Q: What does r²SCAN with semicore states give for an O atom (bonded to 2 In, 1 Ga and 1 Zn at 1.85 to 2.30 Å) in amorphous InGaZnO4 (a-InGaZnO4) (pristine structure from quench run 3) (remark: such values missed their lab check; a learned potential made the glass)?
A: The ¹⁷O quadrupolar coupling constant C_Q is -2.04 MHz.

Q: What does RPBE on rescaled PBEsol geometries give for the (112) face of elemental rhodium (Fm-3m, cubic) (unreconstructed (111) vicinal) (remark: not checked against measurements)?
A: The γ_surf is 2.12 J/m2.

Task: estimate the r²SCAN+rVV10 result for the band of the antisymmetric deformation of CH3 bonded to N (mixed with the antisymmetric deformation of CH3 bonded to C; the lower in wavenumber of 2 such; 3 modes per cell) at the reacting site after the step O-H* + Hf(NEtMe)4 → O-Hf(NEtMe)3* + HNEtMe on (2×1)-reconstructed Si(100) surface with each dimer capped by one OH and one H and all OH on the same side of the row (1.2 nm² surface cell) (remark: the product may have lower forms).
Answer: intensity-weighted average harmonic wavenumber 1444 cm⁻¹ and harmonic frequency with H replaced by D 1038 cm⁻¹

Task: estimate the PBEsol result for W_2 supported on α-cristobalite SiO2(101) with Si-CH3 groups at a coverage of 4.9 nm⁻² (adsorbed without reacting with the surface) (remark: the same calculation in r2SCAN+rVV10 missed its lab check).
Answer: energy of the heaped or upright form less the flat-lying form -0.21 eV

Q: What does LAK on r²SCAN geometries give for an O atom (bonded to 2 Ga and 1 Zn; 3.62 Å from the defect) at an O vacancy holding one H (charge +1; as H on metal; the missing O was bonded to 2 Ga and 1 Zn; nearest metals Zn at 1.9 Å, Ga at 2.1 Å, Ga at 2.2 Å, Ga at 3.2 Å and Zn at 3.2 Å) in amorphous oxide of Ga and Zn in the atomic ratio 1:1 (remark: such values missed their lab check; a learned potential made the glass)?
A: The ¹⁷O quadrupolar coupling constant C_Q is 4.41 MHz.

Task: estimate the RPBE//r²SCAN+rVV10 result for the reaction Al* + F* + HBr(g) → AlBr* + HF(g) at the added Al atom (originally bonded to 5 F) on α-AlF3(01-12) with one added AlF3 unit (1.92 nm² cell) (remark: not checked against measurements).
Answer: ΔE of ligand uptake 0.34 eV

Task: estimate the r2SCAN result for interstitial Cl diffusion in sapphire (aluminum(III) oxide) (path: the lowest for long-range travel, charge +1) (remark: not checked against measurements).
Answer: diffusion barrier 1.62 eV

Task: estimate the r2SCAN result for the (103) twin boundary in monoclinic HfO2 (remark: not checked against measurements; a lower structure may exist; may depend on the cell's size).
Answer: GBE (grain boundary energy) 1.585 J/m2 and V_exc/A 0.70 Å

Q: What does r2SCAN give for a Ga atom (bonded to 4 O; 3.94 Å from the defect) at an O vacancy holding one H (charge -1; as H on metal; the missing O was bonded to 1 In and 2 Ga; nearest metals Ga at 1.9 Å, Ga at 2.1 Å, In at 2.2 Å, In at 3.5 Å and Ga at 3.7 Å) in amorphous oxide of In and Ga in the atomic ratio 1:1 (remark: not checked against measurements; a learned potential made the glass; metals trap two of the electrons, and in HSE06 such forms are almost never as stable as charge +1; without the cell's charged background, about 0.2 eV higher per unit of positive charge; with the core hole its sign may differ)?
A: The Ga 1s binding energy shift in the initial-state approximation, relative to the Ga mean in the pristine film is 0.03 eV and the initial-state gallium 1s core-electron binding energy minus that of the same atom without the defect is -0.01 eV.

Q: What does r2SCAN give for Mn-substituted polar orthorhombic Hf0.5Zr0.5O2 with Mn on 3.12% of cation sites and 1.56% of the O sites vacant to compensate it (0 GPa, Zr16Hf15MnO63 quasirandom supercell, single configuration, single domain, 1-axis on the long axis, 3-axis on the polarization vector as defined from cubic fluorite) (remark: not checked against measurements)?
A: The elastic modulus C44 is 84 GPa, the elastic modulus C55 is 80 GPa and the elastic modulus C66 is 118 GPa.

Task: estimate the RPBE result for the Σ7 (21-30)[0001] symmetric tilt grain boundary in hcp Os (remark: the same calculation in r2SCAN missed its lab check).
Answer: GBE (grain boundary energy) 2.166 J/m2

Task: estimate the ωB97M-V//r²SCAN+rVV10 result for the reaction Mg* + F* + Hacac(g) → Mg(acac)* + HF(g) at a top Mg atom (originally bonded to 5 F) on (110) facet of MgF2 (1.58 nm² supercell) (remark: not checked against measurements).
Answer: ΔE of ligand uptake -0.45 eV

Q: What does HISS + one-dimensional multiphonon theory with HSE06 coupling give for Sb on Ga's site in wurtzite GaN (P63mc) (net spin 0 μB at charge +2 and 1 μB at charge +1) (remark: from an extrapolated curve; near or past the s-wave limit, so it only shows fast capture; such values missed their lab check badly, and real capture can be far faster)?
A: The σ_n(T = 300 K) for direct multiphonon capture of an electron at a defect of charge +2 is 1.3e-11 cm².

Q: What does binary-encounter-Bethe (BEB) theory on Hartree-Fock orbitals with an ωB97M-V threshold give for gaseous RhCp(CO)(SMe2) (name: carbonyl(cyclopentadienyl)(dimethyl sulfide)rhodium) (remark: not checked against measurements; Hartree-Fock's electronic state may differ from DFT's)?
A: The total EI cross section (50 eV) is 26.5 Å², the total EI cross section (70 eV) is 28.2 Å², the total EI cross section (100 eV) is 27.7 Å², the total EI cross section (200 eV) is 22.3 Å², the total EI cross section (500 eV) is 13.2 Å² and the total EI cross section (1000 eV) is 8.05 Å².

Q: What does PBEsol (partly with r²SCAN force constants) + T-matrix and Boltzmann transport give for the point defect Sb_B in boron nitride (F-43m, cubic) (q = +2, no scattering by free electrons or holes) (remark: the same calculation in r2SCAN missed its lab check on dopants that give free carriers; the defect's scattering is probably a little low; from a small supercell, whose images affect the defect strongly)?
A: The lattice thermal conductivity κ_L (300 K, 1e17 defects/cm³) is 861 W m-1 K-1, the κ_ph (T = 300 K, n_def = 1 × 10¹⁸ cm⁻³) is 820 W m-1 K-1, the phonon contribution to the thermal conductivity at room temperature with 1 × 10¹⁹ defects per cm³ is 660 W m-1 K-1, the κ_latt(300 K) at a defect concentration of 1×10²⁰ cm⁻³ is 308 W m-1 K-1 and the κ_ph (T = 300 K, n_def = 1 × 10²¹ cm⁻³) is 77.0 W m-1 K-1.

Task: estimate the PBE0-D3(BJ) result for gaseous Ti(NMe2)3(NiPr2).
Answer: permanent dipole moment 0.37 D, E(HOMO) -5.59 eV, calculated HOMO/LUMO gap, ΔE_H-L 5.15 eV, zero-point energy (ZPE) 1154.9 kJ/mol, absolute entropy at 298 K (standard state) 695 J/(mol K) and harmonic frequency of the mode with the highest IR intensity 2967 cm⁻¹

Task: estimate the harmonic transition-state theory on r²SCAN+rVV10//rev-vdW-DF2 result for CH2CCH* + O* -> CHCCH* + OH* on Ru (10-11) (remark: the same calculation in rev-vdW-DF2 missed its lab check on barriers).
Answer: log10(k_f/s⁻¹) at 200 °C, per site at unit coverages -2.0, log10(k_f/s⁻¹) at 300 °C, per site at unit coverages 0.7, log10(k_f/s⁻¹) at 400 °C, per site at unit coverages 2.6 and log10 of the site-normalized backward rate constant in s⁻¹ at unit coverages, 300 °C 1.0

Task: estimate the transition-state theory on r²SCAN+rVV10 result for tetrakis(dimethylamido)hafnium adsorbed on a full inhibitor layer of trimethoxy(phenyl)silane (bound by SiPh(OMe)3 → SiC9H13O3* + ½ H2; 1.3 per nm²), less one molecule per cell, on pristine W(110) (in-plane cell area 1.48 nm², pressure of the gas 10 Pa) (remark: not checked against measurements; with estimated vibrations).
Answer: log10 of the equilibrium fractional coverage of the molecular (non-dissociated) precursor state at 250 °C, ignoring its reactions 0.0

Task: estimate the HSE06 result for one N atom replacing one O atom in a-Ga2O3 (relative to half a molecule each of N2 and O2, electron chemical potential at the CBM, O site originally bonded to Ga at 1.90, 1.90 and 1.98 Å) (remark: a learned potential made the glass; not checked against measurements, and a related check on crystals missed; a single hole may be bound too weakly; one site in one model).
Answer: E^f (q = 0) 4.58 eV

Task: estimate the rev-vdW-DF2 result for Mo(110) with adsorbed CH2CH(CH2)O.
Answer: shortest C-Mo distance (adsorbate C, surface Mo) 2.27 Å, shortest O-Mo distance (adsorbate O, surface Mo) 2.12 Å, longest carbon-hydrogen bond length in the adsorbate 1.13 Å, intramolecular C–C bond length of the adsorbed species 1.54 Å and C–O bond length in the adsorbate 1.50 Å

Task: estimate the ωB97M-V/C-PCM//B3LYP-D4 result for germanium–fluorine bond scission in Ge(OH)3-F on reaction with OH⁻ under aqueous conditions (microsolvated by 3 extra waters, 1 mol/L etchant, associative route) (remark: this method missed its lab check).
Answer: Gibbs free energy barrier at 25 °C (largest rise from the reactants or any preceding minimum) 21.7 kJ/mol and lg(k/s⁻¹) per bond from Eyring theory at 25 °C and c(etchant) = 1 mol/L 9.0

Task: estimate the r²SCAN-D4/SMD//B3LYP-D4 result for the oxidation of the Si–Si bond in the silicon cluster model SiH(SiH3)F–SiH3 by aqueous peracetic acid (3 additional explicit water molecules, 1 M etchant, stepwise oxidation) (remark: this method missed its lab check).
Answer: relative Gibbs energy of the pre-reactive complex (25 °C, separated reactants as zero) 21.5 kJ/mol, ΔG(separated reactants → TS1) for Si-O formation with 2 H transfers at 25 °C 30.1 kJ/mol, ΔG(separated reactants → intermediate adduct) at 25 °C 32.6 kJ/mol, ΔG‡ of TS2 measured from the separated reactants at 25 °C (Si–O formation with Si–Si and O–O scission and 2 H transfers) 30.4 kJ/mol and Gibbs free energy of the product complex relative to the separated reactants at 25 °C -491.8 kJ/mol

Q: What does r2SCAN give for an O atom (bonded to 1 Ga and 3 Zn; 2.89 Å from the defect) at an O vacancy (charge 0; the missing O was bonded to 2 Ga and 1 Zn; nearest metals Ga at 1.5 Å, Ga at 1.6 Å, Zn at 2.0 Å, Zn at 2.7 Å and Zn at 3.6 Å) in amorphous Ga-Zn oxide (Ga:Zn = 1:2) (remark: such values missed their lab check; a learned potential made the glass)?
A: The ¹⁷O quadrupolar coupling constant C_Q is 1.87 MHz and the η (EFG) is 0.67.

Task: estimate the PBE0-D3(BJ)//ωB97X-D3(BJ) result for the gas-phase DEA channel Ga(NCO) + e⁻ → Ga⁻ + NCO (remark: not checked against measurements; an atom's spin-orbit lowering may be too small).
Answer: thermochemical reaction threshold ΔE(0 K) 4.26 eV

Q: What does r2SCAN give for an In atom (bonded to 5 O; 3.20 Å from the defect) at interstitial H (charge +1; as a hydroxyl; nearest metals In at 2.6 Å, In at 2.6 Å, In at 2.9 Å, In at 3.2 Å and Ga at 3.4 Å) in amorphous In-Ga oxide (In:Ga = 2:1) (remark: not checked against measurements; a learned potential made the glass; without the cell's charged background, about 0.2 eV higher per unit of positive charge; with the core hole its sign may differ)?
A: The In 1s binding energy shift in the initial-state approximation, relative to the In mean in the pristine film is -0.30 eV and the initial-state indium 1s core-electron binding energy minus that of the same atom without the defect is 0.02 eV.

Q: What does r²SCAN + T-matrix and Boltzmann transport give for the point defect H_i in gallium monoarsenide (q = -1, no scattering by free electrons or holes) (remark: this method missed its lab check on dopants that give free carriers; the defect's scattering is probably a little low)?
A: The lattice thermal conductivity κ_L (300 K, 1e17 defects/cm³) is 42.5 W m-1 K-1, the κ_ph (T = 300 K, n_def = 1 × 10¹⁸ cm⁻³) is 41.9 W m-1 K-1, the phonon contribution to the thermal conductivity at room temperature with 1 × 10¹⁹ defects per cm³ is 37.5 W m-1 K-1, the κ_latt(300 K) at a defect concentration of 1×10²⁰ cm⁻³ is 23.7 W m-1 K-1 and the κ_ph (T = 300 K, n_def = 1 × 10²¹ cm⁻³) is 9.99 W m-1 K-1.

Q: What does PBEsol + defect scattering theory give for off-center substitutional F at the Ni site in dinickel silicide (Pnma, orthorhombic) (Wyckoff 4c site of Ni, shortest interatomic distance 2.32 Å (to Si)) (remark: not checked against measurements)?
A: The direction-averaged residual resistivity per atomic percent in the dilute limit is 20.7 μΩ cm per at.%.

Q: What does r²SCAN ΔSCF give for the mean line of the regular Mo atoms inside the electrode in a stack of amorphous SiO2 sandwiched between Mo(110) electrodes with 1.8 additional O atoms/nm² (remark: one small model of the interface; the stack has a lower, rebuilt form)?
A: The Fermi-level-referenced Mo 3d5/2 binding energy (calibrated with one measured line) is 228.07 eV.

Q: What does PBEsol give for 5-atom Pt cluster on clean W2N(001) in the tetragonal β-Mo2N structure type (adsorbed without reacting with the surface) (remark: the same calculation in r2SCAN+rVV10 missed its lab check; rests on an intact structure that is metastable against reacting with the surface; the surface is metastable, as it has a lower form)?
A: The energy of the heaped or upright form less the flat-lying form is 2.51 eV.

Q: What does a collision-limit estimate on ωB97M(2)//PBE0-D3(BJ) give for the gas-phase reaction AsMe2(NHMe) → AsMe2 + NHMe (remark: not checked against measurements)?
A: The log10 of the upper limit to the high-pressure-limit rate constant (s⁻¹) at 200 °C is -10.8, the log10 of the upper limit to the high-pressure-limit rate constant (s⁻¹) at 300 °C is -5.6 and the log10 of the upper limit to the high-pressure-limit rate constant (s⁻¹) at 400 °C is -2.0.

Task: estimate the binary-encounter-Bethe (BEB) theory on Hartree-Fock orbitals with an ωB97M-V threshold result for gaseous MnMe(CO)3 (name: tricarbonyl(methyl)manganese) (remark: not checked against measurements; Hartree-Fock's electronic state may differ from DFT's; a ground state's spin is unsure).
Answer: Maxwellian electron-impact ionization rate coefficient at T_e = 2 eV 3.4e-16 m³/s, Maxwellian electron-impact ionization rate coefficient at T_e = 3 eV 2.3e-15 m³/s, Maxwellian electron-impact ionization rate coefficient at T_e = 5 eV 1.4e-14 m³/s and Maxwellian electron-impact ionization rate coefficient at T_e = 10 eV 7.9e-14 m³/s

Q: What does r²SCAN+rVV10 give for Ruddlesden-Popper Sr2TiO4 ((001) film clamped to the lattice of SrRuO3, space group I4/mmm, the ideal Ruddlesden-Popper cell's axes a ≤ b) (remark: not checked against measurements)?
A: The lattice parameter a is 3.910 Å, the length of lattice vector b is 3.910 Å, the lattice parameter c is 12.485 Å, the formula-unit volume is 95.42 Å³ and the average bond angle at anions shared by neighboring octahedra is 180.0 °.